Relaxed structures from a DFT study of these cases:
- C on O's site with added H near the interface of amorphous Al2O3 on amorphous InGaZn4O7
- C on O's site near the interface of amorphous Al2O3 on amorphous InGaZn4O7

They can include metastable forms and reference structures, such as a clean host or a free molecule. Learned potentials proposed many of the starting structures, and made any amorphous part.

A periodic cell (Al52CGa11In11O154Zn44, charge +1, net moment 1 μB), relaxed in r2SCAN:
273
Lattice="11 0 0 0 11 0 0 0 25.5228" pbc="T T T"
O 2.221 0.351 0.019
Zn 3.63 4.44 0.036
Al 3.663 1.381 0.06
Zn 0.593 1.352 0.219
O 5.59 3.957 0.164
O 8.586 7.756 0.163
Al 10.726 4.595 0.359
Zn 2.271 7.003 0.404
Zn 10.544 7.913 0.4
Zn 5.121 8.65 0.379
Ga 6.687 0.518 0.522
In 7.581 5.818 0.645
O 7.045 9.749 0.592
O 3.245 8.862 0.808
Zn 8.651 2.328 1.431
O 3.017 5.613 1.445
O 6.039 7.202 1.424
O 3.986 1.9 1.721
O 10.444 1.564 1.837
O 6.907 1.379 2.136
O 7.779 4.002 2.065
O 10.87 4.485 2.148
O 0.894 7.614 2.066
In 7.761 8.454 2.124
In 5.728 3.205 2.274
Zn 4.488 6.531 2.377
Zn 1.371 5.711 2.577
O 8.74 6.617 2.572
Zn 2.369 8.905 2.647
Zn 10.718 10.903 2.814
Ga 3.057 0.955 3.043
O 9.537 9.37 2.973
O 1.676 10.688 3.047
Zn 0.334 2.792 3.17
O 4.891 4.882 3.32
Zn 10.477 7.664 3.48
O 3.799 7.894 3.629
In 8.935 4.833 3.654
O 6.946 9.553 3.675
Zn 6.327 0.597 3.835
O 2.159 2.431 3.802
O 4.415 10.97 3.798
O 5.465 2.496 4.393
O 1.935 5.451 4.449
Zn 5.245 8.955 4.462
In 3.429 3.852 4.621
Ga 8.648 9.992 4.627
O 10.179 3.365 4.705
O 10.27 0.16 4.807
Zn 5.717 5.774 4.843
O 0.93 8.362 4.791
O 9.94 6.306 5.065
Zn 2.605 7.278 5.069
Zn 1.029 10.321 5.214
O 7.539 5.024 5.281
O 7.645 0.404 5.376
O 6.324 7.392 5.612
Zn 4.319 0.579 5.653
In 0.351 4.831 5.757
O 8.903 8.624 5.848
Zn 9.402 1.588 5.889
Ga 8.098 6.854 5.962
O 2.463 0.306 6.148
O 4.617 4.66 6.082
In 6.421 3.253 6.17
O 4.95 9.746 6.231
In 10.767 7.946 6.542
O 1.784 3.611 6.688
O 3.237 7.677 6.84
Zn 6.606 10.726 6.897
Zn 1.496 1.682 6.966
O 5.406 1.432 7.059
O 8.166 2.475 7.128
Zn 5.358 8.116 7.283
O 0.812 9.528 7.324
Zn 2.905 9.607 7.298
O 0.493 6.174 7.472
O 10.683 1.524 7.561
O 8.611 6.813 7.792
Zn 4.593 5.085 7.963
O 6.151 3.981 8.231
Zn 2.283 6.815 8.23
O 6.718 9.48 8.371
Zn 4.161 1.156 8.533
Zn 9.635 2.858 8.533
Ga 1.868 3.846 8.543
Zn 0.005 10.821 8.474
O 5.478 6.707 8.596
Zn 6.894 2.25 8.706
Zn 7.192 5.587 8.836
O 2.531 2.148 8.899
Zn 10.102 5.719 8.935
O 3.801 10.268 8.925
O 3.028 5.136 9.13
O 8.675 4.412 9.347
In 8.279 8.412 9.296
O 0.294 4.021 9.445
O 9.508 10.105 9.572
O 2.081 7.776 9.833
O 5.635 1.27 9.885
Zn 5.605 10.095 9.978
O 8.461 1.966 10.075
O 1.12 10.967 10.101
O 10.127 7.106 10.34
O 7.407 6.951 10.5
Zn 5.453 7.148 10.489
Ga 8.459 0.251 10.675
In 2.767 9.558 10.66
In 2.028 1.68 10.932
Ga 8.245 3.629 11.042
Ga 0.81 7.27 11.021
Zn 3.364 5.13 11.116
O 7.227 10.011 11.121
O 4.662 8.768 11.239
Zn 10.82 10.118 11.24
Ga 5.349 2.3 11.369
Zn 0.232 4.354 11.438
O 3.635 3.144 11.518
O 6.473 3.762 11.49
O 3.12 0.205 11.913
O 9.414 4.782 11.909
O 1.555 5.779 11.936
Zn 8.71 6.708 11.935
O 4.802 6.036 12.039
O 0.53 2.55 12.099
O 0.859 8.781 12.06
O 9.531 0.165 12.194
O 5.558 1.164 12.841
Zn 4.745 7.81 13.02
Zn 7.573 9.615 12.963
Ga 10.055 1.743 13.061
O 8.371 2.514 13.058
Zn 6.013 4.928 13.139
O 8.871 8.184 13.328
Al 3.965 0.511 13.401
Zn 3.958 3.449 13.539
O 7.661 5.849 13.711
Zn 10.768 8.553 13.719
Zn 8.964 4.476 13.835
Al 1.87 6.181 13.783
O 2.959 7.579 13.79
O 6.306 8.418 14.114
O 3.159 1.805 14.232
Ga 6.97 1.854 14.173
Zn 1.391 2.631 14.162
O 2.487 4.547 14.168
O 0.251 6.734 14.244
O 0.138 1.098 14.322
O 10.518 3.688 14.446
O 4.149 10.035 14.407
C 5.701 3.317 14.608
O 7.178 10.854 14.581
Al 7.77 7.349 14.771
O 1.151 9.565 14.834
Al 2.791 8.914 14.923
Al 5.766 9.822 15.247
Al 0.318 10.943 15.565
O 7.905 1.856 15.942
O 5.211 3.305 15.937
O 4.304 5.667 15.876
Al 2.747 4.646 16.016
Al 0.142 6.826 16.032
O 9.213 7.691 15.959
O 9.668 10.37 16.03
Al 8.09 0.145 16.147
Al 10.771 3.844 16.141
O 1.833 6.177 16.134
O 6.816 6.624 16.139
O 1.501 3.302 16.206
Al 5.895 5.156 16.532
O 5.39 0.231 16.558
O 3.239 8.438 16.565
O 10.246 5.45 16.691
O 6.572 9.091 16.681
O 0.969 0.598 16.977
O 7.496 4.351 17.043
Al 5.01 1.866 17.082
Al 9.777 8.935 17.067
O 0.41 8.257 17.159
O 9.91 2.953 17.314
Al 3.481 6.562 17.269
Al 1.694 2.044 17.467
Al 8.044 2.656 17.551
Al 8.74 5.463 17.64
Al 6.535 7.568 17.708
O 3.405 1.648 17.841
O 3.152 4.688 17.809
O 7.729 0.029 17.892
Al 2.007 8.7 17.875
Al 6.085 10.303 18.02
O 6.228 2.48 18.226
O 5.233 6.314 18.165
O 7.868 6.708 18.569
O 2.644 7.269 18.661
O 9.513 9.468 18.733
O 2.317 10.14 18.813
O 1.188 2.948 18.895
O 5.782 8.779 18.962
O 8.832 1.961 19.141
Al 10.272 3.107 19.137
Al 3.401 0.48 19.234
O 9.268 4.645 19.181
Al 8.965 0.189 19.294
O 5.157 0.213 19.354
Al 2.582 4.195 19.393
Al 5.815 3.151 19.781
O 1.248 5.309 20.037
Al 5.286 5.984 19.977
O 3.998 3.137 20.078
O 6.544 4.747 20.078
O 0.831 8.459 20.096
Al 10.098 8.554 20.101
Al 8.248 5.687 20.203
O 10.74 0.291 20.274
Al 2.133 6.984 20.334
Al 1.272 10.203 20.407
O 9.415 7.048 20.5
O 3.676 5.641 20.584
Al 5.026 8.701 20.573
O 7.793 10.811 20.611
O 2.514 0.504 20.784
Al 6.16 0.401 20.933
O 10.644 3.055 20.95
O 3.322 8.403 21.009
O 5.905 7.222 21.114
O 5.943 2.124 21.194
Al 0.688 4.39 21.416
Al 10.806 1.455 21.69
O 9.625 9.235 21.686
O 5.332 10.019 21.671
Al 4.24 2.688 21.857
O 2.305 3.765 22.048
O 8.439 5.601 22.061
O 1.895 6.644 22.131
Al 9.099 7.339 22.221
Al 8.459 10.497 22.266
O 1.032 10.099 22.354
O 9.288 1.155 22.54
Al 3.373 5.378 22.494
Al 2.409 0.355 22.587
O 4.011 1.183 22.784
O 4.777 4.132 22.803
Al 3.015 8.113 22.77
O 6.877 0.355 23.007
O 1.127 1.647 22.956
O 10.876 4.822 22.957
O 7.677 8.015 22.969
O 4.275 6.88 23.127
Al 6.032 7.266 23.05
Al 9.037 4.598 23.343
O 10.504 7.519 23.304
O 7.618 3.414 23.389
Al 10.683 9.348 23.379
Al 5.109 10.596 23.41
O 3.309 9.881 23.518
Al 7.946 1.694 23.56
Al 0.892 6.369 23.668
Al 1.707 3.296 23.791
O 9.018 9.973 23.929
Al 6.103 4.26 23.98
O 2.351 5.121 24.081
O 5.804 8.896 24.103
O 6.588 5.929 24.178
O 1.996 7.884 24.239
Al 7.739 8.915 24.565
O 3.093 2.773 24.765
Al 2.173 9.601 25.037
O 5.089 0.439 25.106
O 0.457 3.183 25.124
O 9.124 4.75 25.127
O 0.352 9.566 25.092
O 8.046 1.51 25.288
O 0.394 6.153 25.428

A periodic cell (Al52CGa11In11O154Zn44, charge +1, net moment 1 μB), relaxed in r2SCAN:
273
Lattice="11 0 0 0 11 0 0 0 25.5228" pbc="T T T"
O 2.226 0.355 0.021
Zn 3.634 4.439 0.041
Al 3.668 1.383 0.064
Zn 0.6 1.354 0.236
O 5.593 3.955 0.163
O 8.597 7.762 0.167
Al 10.736 4.597 0.36
Zn 2.277 7.012 0.409
Zn 10.554 7.918 0.409
Zn 5.129 8.654 0.383
Ga 6.69 0.522 0.522
O 7.049 9.751 0.594
In 7.593 5.821 0.651
O 3.251 8.869 0.806
Zn 8.655 2.329 1.433
O 3.026 5.619 1.443
O 6.048 7.206 1.426
O 3.994 1.905 1.72
O 10.449 1.568 1.845
O 6.912 1.384 2.134
O 7.788 4.006 2.067
O 10.883 4.49 2.147
O 0.903 7.621 2.065
In 7.771 8.459 2.131
In 5.735 3.212 2.281
Zn 4.497 6.535 2.383
Zn 1.383 5.715 2.583
O 8.749 6.62 2.571
Zn 2.379 8.914 2.652
Zn 10.728 10.911 2.83
Ga 3.067 0.963 3.047
O 9.548 9.374 2.981
O 1.686 10.696 3.046
Zn 0.346 2.799 3.176
O 4.897 4.89 3.328
Zn 10.491 7.671 3.488
O 3.809 7.903 3.631
In 8.946 4.838 3.658
O 6.958 9.562 3.681
Zn 6.34 0.608 3.841
O 2.173 2.441 3.803
O 4.427 10.978 3.797
O 5.485 2.507 4.394
O 1.946 5.462 4.453
Zn 5.258 8.961 4.468
In 3.436 3.859 4.64
Ga 8.659 9.998 4.638
O 10.195 3.376 4.709
O 10.283 0.165 4.818
O 0.944 8.369 4.795
Zn 5.731 5.777 4.851
O 9.954 6.314 5.067
Zn 2.62 7.287 5.078
Zn 1.037 10.325 5.232
O 7.553 5.03 5.284
O 7.661 0.416 5.379
O 6.34 7.398 5.615
Zn 4.329 0.586 5.651
In 0.365 4.839 5.765
Zn 9.419 1.596 5.906
O 8.916 8.631 5.86
Ga 8.112 6.856 5.971
O 4.634 4.667 6.093
O 2.475 0.312 6.151
In 6.437 3.255 6.183
O 4.962 9.753 6.234
In 10.783 7.947 6.55
O 1.816 3.618 6.676
O 3.251 7.685 6.848
Zn 6.615 10.751 6.902
O 5.415 1.445 7.045
Zn 1.512 1.689 6.976
O 8.19 2.495 7.139
Zn 5.381 8.128 7.289
O 0.83 9.532 7.329
Zn 2.931 9.618 7.303
O 0.51 6.178 7.481
O 10.702 1.535 7.569
O 8.636 6.815 7.799
Zn 4.618 5.104 7.973
O 6.174 3.998 8.236
Zn 2.299 6.827 8.244
O 6.738 9.498 8.367
Zn 4.194 1.177 8.531
Ga 1.907 3.86 8.532
Zn 0.021 10.829 8.478
Zn 9.654 2.874 8.56
O 5.5 6.721 8.603
Zn 6.949 2.298 8.751
O 2.561 2.162 8.897
Zn 7.217 5.582 8.885
O 3.839 10.284 8.927
Zn 10.103 5.721 8.951
O 3.052 5.149 9.146
In 8.315 8.447 9.266
O 0.321 4.02 9.416
O 8.692 4.413 9.422
O 9.543 10.122 9.593
O 5.657 1.298 9.883
O 2.119 7.781 9.855
Zn 5.646 10.129 9.981
O 8.501 1.975 10.078
O 1.17 10.972 10.086
O 10.16 7.133 10.335
O 7.421 7.006 10.48
Zn 5.466 7.177 10.488
Ga 8.529 0.282 10.731
In 2.805 9.574 10.656
In 2.06 1.691 10.928
Ga 0.842 7.274 11.038
Zn 3.385 5.151 11.148
O 7.253 10.066 11.128
Ga 8.301 3.587 11.169
O 4.691 8.793 11.256
Zn 10.883 10.154 11.259
Ga 5.379 2.319 11.372
Zn 0.288 4.352 11.384
O 3.664 3.155 11.529
O 6.495 3.79 11.482
O 3.118 0.212 11.942
O 9.493 4.832 11.902
Zn 8.721 6.777 11.883
O 1.573 5.78 11.956
O 4.852 6.045 12.048
O 0.595 2.579 12.118
O 0.877 8.781 12.081
O 9.63 0.205 12.219
O 5.576 1.173 12.841
O 8.354 2.43 12.907
Zn 4.712 7.797 13.019
Zn 7.541 9.65 12.959
Ga 10.087 1.839 13.123
Zn 6.134 4.947 13.119
O 8.856 8.247 13.326
Al 3.995 0.507 13.412
Zn 4.008 3.466 13.535
O 7.753 5.912 13.701
Zn 10.745 8.568 13.686
Zn 9.483 5.065 13.847
O 2.911 7.557 13.78
Al 1.817 6.149 13.863
Ga 7.018 1.895 14.126
Zn 1.478 2.589 14.145
O 2.5 4.504 14.148
O 0.053 6.609 14.134
O 6.28 8.419 14.115
O 0.209 1.079 14.312
O 3.25 1.807 14.287
O 10.453 3.571 14.408
O 4.133 10.017 14.419
C 5.751 3.352 14.59
O 7.165 10.849 14.578
Al 7.739 7.39 14.758
Al 2.785 8.877 14.927
O 1.123 9.495 14.867
Al 5.761 9.817 15.252
Al 0.325 10.922 15.558
O 7.925 1.851 15.906
O 5.243 3.292 15.92
O 4.289 5.657 15.901
O 1.719 6.166 15.889
O 9.218 7.681 15.943
Al 2.7 4.673 16
Al 0.031 6.816 15.976
O 9.67 10.356 16.018
Al 8.093 0.14 16.119
Al 10.737 3.754 16.103
O 6.801 6.609 16.121
O 1.483 3.292 16.196
Al 5.925 5.097 16.418
O 5.385 0.204 16.561
O 10.189 5.384 16.597
O 3.232 8.377 16.567
O 6.604 9.079 16.678
O 0.968 0.58 16.975
O 7.488 4.32 17.036
Al 5.003 1.848 17.055
Al 9.771 8.93 17.068
O 0.381 8.195 17.163
O 9.907 2.901 17.32
Al 3.58 6.554 17.339
Al 1.688 2.032 17.458
Al 8.032 2.618 17.541
Al 8.729 5.425 17.623
Al 6.545 7.549 17.706
O 3.402 1.642 17.827
O 3.059 4.752 17.79
O 7.739 0.053 17.872
Al 1.983 8.66 17.866
Al 6.105 10.298 18.021
O 6.217 2.457 18.207
O 5.232 6.336 18.208
O 7.887 6.692 18.542
O 2.621 7.241 18.657
O 9.504 9.47 18.727
O 2.313 10.112 18.789
O 1.187 2.942 18.886
O 5.809 8.777 18.962
Al 10.269 3.092 19.139
Al 3.401 0.451 19.207
O 8.81 1.97 19.161
O 9.29 4.644 19.163
O 5.155 0.198 19.348
Al 8.963 0.195 19.294
Al 2.56 4.197 19.382
Al 5.817 3.15 19.758
O 4 3.165 20.049
O 1.243 5.304 20.05
Al 5.297 5.978 20.008
O 6.559 4.742 20.069
O 0.826 8.454 20.086
Al 10.092 8.556 20.096
Al 8.263 5.678 20.193
O 10.737 0.291 20.259
Al 2.135 6.977 20.341
Al 1.27 10.196 20.392
O 9.403 7.053 20.491
O 3.678 5.652 20.592
Al 5.038 8.699 20.57
O 7.787 10.808 20.602
O 2.514 0.493 20.758
Al 6.154 0.404 20.932
O 10.649 3.046 20.947
O 3.329 8.4 21
O 5.918 7.224 21.124
O 5.931 2.127 21.173
Al 0.692 4.377 21.424
Al 10.809 1.445 21.688
O 9.623 9.237 21.68
O 5.335 10.017 21.671
Al 4.232 2.701 21.838
O 2.318 3.757 22.044
O 8.454 5.592 22.052
O 1.9 6.649 22.134
Al 9.101 7.335 22.218
O 1.03 10.102 22.336
Al 8.456 10.497 22.26
O 9.289 1.152 22.532
Al 3.379 5.381 22.499
Al 2.414 0.355 22.568
O 4.012 1.188 22.759
O 4.786 4.137 22.793
Al 3.021 8.115 22.768
O 1.133 1.645 22.945
O 6.877 0.363 22.995
O 10.883 4.815 22.96
O 7.685 8.009 22.976
O 4.281 6.883 23.129
Al 6.038 7.269 23.06
Al 9.041 4.596 23.346
O 10.511 7.519 23.293
O 7.623 3.412 23.388
Al 10.684 9.348 23.372
Al 5.112 10.6 23.407
O 3.309 9.887 23.509
Al 7.952 1.693 23.559
Al 0.898 6.371 23.67
Al 1.716 3.291 23.793
O 9.018 9.975 23.923
Al 6.107 4.259 23.98
O 2.356 5.118 24.077
O 5.809 8.9 24.103
O 6.597 5.927 24.178
O 2.003 7.887 24.238
Al 7.746 8.916 24.569
O 3.105 2.772 24.76
Al 2.177 9.606 25.035
O 5.093 0.444 25.097
O 0.468 3.182 25.126
O 9.133 4.751 25.127
O 0.357 9.569 25.082
O 8.053 1.507 25.286
O 0.4 6.157 25.426

A periodic cell (Al52CGa11In11O154Zn44, charge +2), relaxed in r2SCAN:
273
Lattice="11 0 0 0 11 0 0 0 25.5228" pbc="T T T"
O 2.234 0.362 0.006
Zn 3.644 4.444 0.04
Al 3.676 1.391 0.056
Zn 0.602 1.359 0.212
O 5.604 3.967 0.165
O 8.598 7.762 0.167
Al 10.737 4.603 0.365
Zn 2.285 7.008 0.405
Zn 10.555 7.916 0.408
Zn 5.134 8.662 0.386
Ga 6.697 0.524 0.522
O 7.051 9.754 0.595
In 7.591 5.823 0.651
O 3.257 8.87 0.808
Zn 8.662 2.336 1.421
O 3.027 5.615 1.445
O 6.051 7.21 1.424
O 3.994 1.912 1.715
O 10.452 1.569 1.829
O 6.919 1.387 2.133
O 7.788 4.005 2.062
O 0.908 7.618 2.063
In 7.772 8.457 2.126
O 10.876 4.49 2.154
In 5.739 3.207 2.267
Zn 4.502 6.531 2.369
Zn 1.381 5.713 2.572
O 8.75 6.62 2.572
Zn 2.38 8.909 2.642
Zn 10.718 10.906 2.796
Ga 3.067 0.96 3.031
O 9.549 9.37 2.975
O 1.681 10.694 3.036
Zn 0.343 2.792 3.165
O 4.907 4.881 3.311
Zn 10.488 7.663 3.467
In 8.947 4.832 3.645
O 3.811 7.896 3.617
O 6.962 9.562 3.676
Zn 6.343 0.592 3.821
O 2.167 2.431 3.798
O 4.427 10.968 3.775
O 5.457 2.487 4.396
O 1.945 5.454 4.444
Zn 5.248 8.972 4.435
In 3.442 3.855 4.604
Ga 8.665 9.997 4.628
O 10.187 3.366 4.704
O 10.286 0.164 4.799
Zn 5.734 5.78 4.826
O 0.953 8.373 4.775
O 9.947 6.32 5.06
Zn 2.622 7.276 5.053
Zn 1.059 10.336 5.164
O 7.552 5.02 5.275
O 7.66 0.414 5.369
Zn 4.341 0.61 5.625
O 6.347 7.398 5.589
In 0.359 4.838 5.743
Zn 9.41 1.596 5.871
Ga 8.117 6.857 5.944
O 8.912 8.639 5.867
O 2.48 0.319 6.116
O 4.633 4.664 6.065
In 6.431 3.26 6.156
O 4.954 9.758 6.208
In 10.792 7.968 6.516
O 1.782 3.609 6.678
O 3.256 7.678 6.823
Zn 1.492 1.682 6.926
Zn 6.61 10.729 6.875
O 5.42 1.438 7.06
O 8.176 2.479 7.125
Zn 5.36 8.114 7.239
Zn 2.934 9.62 7.244
O 0.847 9.522 7.336
O 0.497 6.189 7.455
O 10.69 1.52 7.551
O 8.606 6.796 7.785
Zn 4.603 5.089 7.938
O 6.156 3.978 8.23
Zn 2.281 6.828 8.202
O 6.711 9.491 8.358
Zn 4.159 1.167 8.517
Zn 9.647 2.855 8.514
Ga 1.871 3.833 8.529
Zn 0.012 10.82 8.455
O 5.501 6.711 8.561
Zn 6.897 2.235 8.677
Zn 7.201 5.577 8.802
O 2.523 2.136 8.898
Zn 10.125 5.722 8.903
O 3.809 10.273 8.887
O 3.028 5.14 9.082
In 8.26 8.398 9.24
O 8.697 4.416 9.33
O 0.308 4.031 9.448
O 9.495 10.085 9.547
O 2.121 7.732 9.849
O 5.648 1.274 9.879
Zn 5.599 10.116 9.954
O 8.483 1.959 10.082
O 1.102 10.954 10.105
O 10.156 7.093 10.33
Zn 5.449 7.198 10.425
O 7.409 6.953 10.501
Ga 8.444 0.231 10.645
In 2.764 9.558 10.594
In 2.022 1.673 10.93
Ga 8.273 3.635 11
Zn 3.34 5.158 11.042
Ga 0.835 7.251 11.028
O 7.198 10.023 11.128
O 4.662 8.784 11.212
Zn 10.795 10.052 11.191
Ga 5.344 2.311 11.346
O 3.641 3.178 11.449
Zn 0.222 4.344 11.436
O 6.503 3.756 11.467
O 3.196 0.2 11.812
O 9.398 4.793 11.921
O 1.562 5.758 11.948
Zn 8.783 6.731 11.87
O 4.762 6.081 11.972
O 0.473 2.516 12.064
O 0.844 8.76 12.067
O 9.501 0.086 12.184
O 5.533 1.244 12.877
Zn 6.109 5.084 12.884
Ga 10.037 1.653 13.006
Zn 4.747 7.869 12.984
Zn 7.585 9.595 12.953
O 8.394 2.51 13.11
Al 3.939 0.513 13.35
O 8.868 8.125 13.324
Zn 3.939 3.493 13.435
Zn 10.783 8.534 13.739
Zn 9.001 4.451 13.848
O 7.617 5.76 13.84
Al 1.918 6.178 13.782
O 2.996 7.588 13.801
O 3.041 1.822 14.027
Zn 1.323 2.673 14.147
O 6.31 8.418 14.126
Ga 7.039 1.805 14.217
O 2.537 4.563 14.19
O 0.326 6.75 14.284
O 0.05 1.146 14.376
O 4.159 10.067 14.397
O 10.614 3.819 14.476
O 7.169 10.853 14.568
C 5.501 3.039 14.65
Al 7.808 7.346 14.774
O 1.166 9.602 14.824
Al 2.803 8.935 14.919
Al 5.778 9.818 15.259
Al 0.29 10.951 15.574
O 4.892 2.901 15.768
O 4.432 5.497 15.937
O 7.896 1.798 15.971
Al 2.815 4.575 16.036
O 9.274 7.647 15.954
O 9.652 10.334 16.035
Al 0.233 6.812 16.063
Al 8.048 0.053 16.197
O 1.541 3.27 16.232
Al 10.826 3.861 16.18
O 1.94 6.153 16.161
O 6.822 6.786 16.181
O 5.363 0.154 16.614
O 3.291 8.439 16.551
Al 6.003 5.363 16.712
O 6.798 9.222 16.69
O 10.351 5.462 16.78
O 0.935 0.578 17.003
O 7.516 4.391 17.013
Al 9.814 8.905 17.068
Al 4.97 1.752 17.193
O 0.466 8.262 17.158
O 9.898 2.983 17.317
Al 3.493 6.521 17.283
Al 1.671 2.014 17.505
Al 8.057 2.635 17.555
Al 8.817 5.457 17.671
O 3.189 4.679 17.849
Al 6.637 7.682 17.753
O 3.367 1.61 17.898
Al 2.063 8.71 17.872
O 7.742 0.138 17.961
Al 6.14 10.355 18.08
O 6.197 2.558 18.177
O 5.288 6.376 18.184
O 7.913 6.713 18.565
O 2.681 7.275 18.665
O 9.508 9.464 18.724
O 2.346 10.129 18.84
O 1.177 2.959 18.907
O 5.817 8.827 18.959
O 8.842 2 19.174
Al 10.28 3.123 19.164
O 9.281 4.653 19.213
Al 8.998 0.218 19.326
Al 3.408 0.467 19.292
O 5.183 0.277 19.37
Al 2.591 4.196 19.424
Al 5.816 3.168 19.781
O 1.256 5.32 20.043
Al 5.296 5.999 19.998
O 4.005 3.132 20.093
O 6.553 4.764 20.063
O 0.835 8.457 20.104
Al 10.1 8.562 20.104
Al 8.259 5.695 20.227
O 10.747 0.299 20.279
Al 2.138 6.993 20.337
Al 1.276 10.195 20.431
O 9.419 7.057 20.511
O 3.688 5.644 20.588
Al 5.038 8.716 20.58
O 7.812 10.818 20.623
O 2.504 0.505 20.811
Al 6.197 0.433 20.993
O 10.658 3.066 20.972
O 3.334 8.412 21.008
O 5.925 7.245 21.105
O 5.973 2.16 21.2
Al 0.695 4.409 21.43
Al 10.822 1.465 21.706
O 9.64 9.242 21.692
O 5.335 10.037 21.666
Al 4.26 2.701 21.872
O 2.313 3.78 22.05
O 8.443 5.613 22.073
O 1.906 6.655 22.134
Al 9.111 7.352 22.234
Al 8.479 10.501 22.275
O 1.036 10.107 22.367
O 9.302 1.161 22.547
Al 3.383 5.388 22.503
Al 2.416 0.364 22.611
O 4.03 1.188 22.78
O 4.792 4.149 22.806
Al 3.024 8.121 22.773
O 6.881 0.376 22.986
O 1.139 1.658 22.97
O 10.883 4.841 22.965
O 7.686 8.031 22.971
O 4.29 6.892 23.12
Al 6.044 7.281 23.063
O 10.514 7.53 23.316
O 7.63 3.426 23.392
Al 9.048 4.609 23.353
Al 10.693 9.355 23.396
Al 5.112 10.599 23.416
O 3.318 9.889 23.519
Al 7.957 1.708 23.559
Al 0.902 6.38 23.676
Al 1.721 3.309 23.798
O 9.026 9.983 23.938
Al 6.117 4.274 23.984
O 2.364 5.133 24.085
O 5.812 8.909 24.103
O 6.6 5.943 24.183
O 2.006 7.893 24.241
Al 7.751 8.921 24.574
O 3.115 2.783 24.754
Al 2.182 9.607 25.043
O 5.1 0.446 25.103
O 0.475 3.195 25.13
O 9.135 4.756 25.134
O 0.363 9.574 25.104
O 8.052 1.512 25.283
O 0.407 6.16 25.434
